Computed values

the reaction Al(CH3)2Cl2* + Rh(PF3)2* → Rh(CH3)(PF3)2* + Al(CH3)Cl2* on Al/Rh-terminated RhAl(110)
functional: rev-vdW-DF2
remark: this method missed its lab check
activation energy relative to the separately adsorbed reactants: 1.48 eV